Computed values

formula & system & functional & remark & result \\
\hline
Si(111):H (1 H per top Si) & etch step (*Si)3SiBr + Br2(g) → (*Si)2SiBr2 + *SiBr (Br2 breaking the Si-Si back bond), 1.15 nm² cell & HSE06-D3(BJ)//r²SCAN+rVV10 & not checked against measurements & adsorption energy of the pre-reaction complex (negative if exothermic) -0.36 eV \\
β-Si$_{3}$N$_{4}$(0001) surface with 6.0 NH$_{2}$ groups and 6.0 NH groups per nm² & etch step (*N)2(*NH)SiCl + HF(g) → (*N)2(*NH)SiF + HCl(g) (HF replacing Cl), 1.50 nm² cell & rev-vdW-DF2//r²SCAN+rVV10 & not checked against measurements & adsorption energy of the pre-reaction complex (negative if exothermic) -0.48 eV; overall reaction energy (isolated reactants to isolated products) -0.50 eV; reaction energy before product desorption (relative to isolated reactants) -0.84 eV; E$_{des}$ of the gaseous product 0.35 eV \\